L12 PtFe$_{3}$, (111) surface, PtFe3-terminated, with PtFe3 beneath
functional: DFT-r2SCAN
out-of-plane displacement of outer iron atoms (positive away from the slab centre): -0.01 Å
out-of-plane displacement of outer platinum atoms (positive away from the slab centre): -0.05 Å

UAgBa$_{3}$S$_{6}$ [R$\bar{3}$c], (01$\bar{1}$2) surface, terminated by half a plane of BaAg, with S beneath
functional: r²SCAN+rVV10
out-of-plane displacement of outer barium atoms (positive away from the slab centre): -0.16 Å
out-of-plane displacement of outer silver atoms (positive away from the slab centre): 0.13 Å